Compound; System; Theory; Remark; ¹⁷O quadrupole coupling constant (C_Q) [MHz]
a-InGaZnO4 model prepared by cooling at 3 K/ps; O atom (bonded to 1 Ga and 2 Zn at 1.82 to 1.94 Å), defect-free, melt-quenched sample 7; r2SCAN with semicore states; "such values missed their lab check; a learned potential made the glass"; 5.34